DFT results

Formula; Space group; Functional; Result
hexagonal calcium zinc silicide (CaZnSi); P63/mmc; DFT-r2SCAN; "Im ε_inter at ħω = 0.5 eV 1.2; Im ε_inter at ħω = 0.75 eV 0.07; Im ε_inter at ħω = 1 eV 0.19; Im ε_inter at ħω = 1.25 eV 30; Im ε_inter at ħω = 1.5 eV 24; Im ε_inter at ħω = 2 eV 28"
monoclinic Au-Sn compound Au4Sn; C2/m; DFT-r2SCAN; "Im ε_inter at ħω = 3 eV 8.4; Im ε_inter at ħω = 5 eV 5.1"
tetragonal Sc-Cu-Ag compound Sc4CuAg3; P4/mmm; DFT-r2SCAN; "Im ε_inter at ħω = 3 eV 8.0; Im ε_inter at ħω = 5 eV 6.5"
Ba2MgCu3As4; P-4m2; DFT-r2SCAN; "Im ε_inter at ħω = 0.5 eV 8.8; Im ε_inter at ħω = 0.75 eV 7.2; Im ε_inter at ħω = 1 eV 5.9; Im ε_inter at ħω = 1.25 eV 5.1; Im ε_inter at ħω = 1.5 eV 5.3; Im ε_inter at ħω = 2 eV 6.4"
Sc4GaC2Bi; P-6m2; DFT-r2SCAN; "Im ε_inter at ħω = 0.5 eV 6.9; Im ε_inter at ħω = 0.75 eV 30; Im ε_inter at ħω = 1 eV 24; Im ε_inter at ħω = 1.25 eV 21; Im ε_inter at ħω = 1.5 eV 14; Im ε_inter at ħω = 2 eV 15"
orthorhombic lanthanum platinum silicide (La3Pt5Si); Imma; DFT-r2SCAN; "Im ε_inter at ħω = 3 eV 13; Im ε_inter at ħω = 5 eV 10"
cubic strontium zinc titanium oxide (Sr4ZnTi3O12); Im-3m; DFT-r2SCAN; "Im ε_inter at ħω = 0.5 eV 13; Im ε_inter at ħω = 0.75 eV 5.0; Im ε_inter at ħω = 1 eV 6.0; Im ε_inter at ħω = 1.25 eV 3.0; Im ε_inter at ħω = 1.5 eV 1.2; Im ε_inter at ħω = 2 eV 0.26"
monoclinic niobium phosphide (NbP2); C2/m; DFT-r2SCAN; "Im ε_inter at ħω = 0.5 eV 16; Im ε_inter at ħω = 0.75 eV 15; Im ε_inter at ħω = 1 eV 14; Im ε_inter at ħω = 1.25 eV 13; Im ε_inter at ħω = 1.5 eV 13; Im ε_inter at ħω = 2 eV 17"